Calculated properties

When Ti3TaAl2C2 [P3m1] is calculated with LDA, the electronic density of states near the Fermi level (within about 0.2 eV) is 0.375 states/eV per atom.
We ran rev-vdW-DF2 on ReSTe [P-6m2] and found that its electronic density of states near the Fermi level (within about 0.2 eV) is 0.861 states/eV per atom.
We ran PBEsol on MnCo7 [P-6m2] (remark: doubtful) and found that its electronic density of states near the Fermi level (within about 0.2 eV) is 0.936 states/eV per atom, its spin polarisation near the Fermi level is -35.53 %, its Voigt–Reuss–Hill shear modulus is 128.9 GPa, its Young's modulus (Voigt–Reuss–Hill average) is 325.2 GPa, its c11 is 409.4 GPa and its c12 is 158.1 GPa.
When TiNi2Si6 [P-3m1] (-3% biaxial strain in the (0001) plane, other dimensions held) is calculated with LDA, the electronic density of states near the Fermi level (within about 0.2 eV) is 0.362 states/eV per atom.
When Ba3IrO6 [Fm-3m] is calculated with PBEsol, the electronic density of states near the Fermi level (within about 0.2 eV) is 0.371 states/eV per atom, the spin polarisation near the Fermi level is 54.01 % and the largest on-site spin moment is 1.419 μ_B.
When Ni2Mo2AgCu3 [P4mm] is calculated with LDA, the electronic density of states near the Fermi level (within about 0.2 eV) is 0.728 states/eV per atom.
When Sc4BiSe3 [Pmmm] (-1.2% uniaxial strain along [010]) is calculated with HSE06, the electronic density of states near the Fermi level (within about 0.2 eV) is 0.444 states/eV per atom, the E(ε) − E(0) is 1.960 meV atom⁻¹ and the axial stress under uniaxial loading (tensile positive) is -2.473 GPa.
We ran r²SCAN+D3(BJ) on titanium(III) oxychloride [Pmmn] (-0.75% uniaxial deformation along [010]) (remark: doubtful: the average over energy may be far from the value at the Fermi level itself, and can even change the other way) and found that its electronic density of states near the Fermi level (within about 0.2 eV) is 0.509 states/eV per atom.
When CoRu2Au [P4/mmm] is calculated with WC, the electronic density of states near the Fermi level (within about 0.2 eV) is 1.344 states/eV per atom, the mean Fermi velocity ⟨v_F⟩ is 3.036 10⁵ m/s, the spin polarisation near the Fermi level is -17.73 %, the largest on-site spin moment is 0.823 μ_B, the E_MCA/V (easy axis positive) is -0.276 MJ/m³ and the local orbital moment on the most magnetic species is 0.028 μ_B.
When Mg4RhPd2Ag [R-3m] (biaxial ε_∥ = +2%, (0001) plane) is calculated with r2SCAN, the electronic density of states near the Fermi level (within about 0.2 eV) is 0.409 states/eV per atom, the E(ε) − E(0) is 7.977 meV atom⁻¹ and the mean in-plane stress (negative in compression) is 3.954 GPa.
We ran AM05 on Rb2N2F [C2/m] and found that its electronic density of states near the Fermi level (within about 0.2 eV) is 0.511 states/eV per atom.
When Co4CuAl5 [R-3m] (+3% biaxial strain in the (0001) plane) is calculated with v2-sregTM, the electronic density of states near the Fermi level (within about 0.2 eV) is 0.628 states/eV per atom.
We ran LDA on Ca2Au3Ga [R-3m] (keeping the Ca2Pd3Ga lattice) and found that its electronic density of states near the Fermi level (within about 0.2 eV) is 0.424 states/eV per atom.
When NbW2Al6 [C222] (under 6 GPa) is calculated with r²SCAN+rVV10, the electronic density of states near the Fermi level (within about 0.2 eV) is 0.701 states/eV per atom.
When Ta2Ir2Al [P4/mbm] is calculated with LDA, the electronic density of states near the Fermi level (within about 0.2 eV) is 0.507 states/eV per atom.
We ran r2SCAN on La5CoSn [P4/mmm] and found that its electronic density of states near the Fermi level (within about 0.2 eV) is 1.161 states/eV per atom.